Within r2SCAN+rVV10, monoclinic Cd₂MnP₂ (C2/m, No. 12) is found to have a calculated density of 5.74 g cm⁻³, an energy above the convex hull of competing phases of 175 meV atom⁻¹ and a cohesive energy Ec of 2.76 eV/atom.
Within r2SCAN+U, polar corundum FeGaO₃ is found to have a cell volume per atom of 10 Å³ per atom.
Within r2SCAN+rVV10, monoclinic B₃F₁₂K₂Na (P2₁, No. 4) is found to have a calculated density of 2.30 g cm⁻³, an energy above the convex hull of competing phases of 41 meV atom⁻¹ and a cohesive energy Ec of 5.02 eV/atom.
CuAu-type BiNa was studied in anisotropic Eliashberg theory in PBEsol, where its superconducting critical temperature Tc (anisotropic Migdal–Eliashberg) equals 4.2 K. Experimentally, it has a superconducting temperature of 2.25 K (L1_0).